Calculated properties

Q: What does GGA-PBEsol give for ordered Hf0.5Zr0.5O2 [No. 7]?
A: The mean distance from Hf to its 7 nearest neighbours is 2.134 Å and the mean distance from Zr to its 7 nearest neighbours is 2.155 Å.

Task: estimate the GGA-PBE result for HfTiO4 [P21/m].
Answer: mean distance from Hf to its 7 nearest neighbours 2.159 Å

Task: estimate the GGA-PBEsol result for HfWO4 [No. 7].
Answer: mean distance from Hf to its 7 nearest neighbours 2.123 Å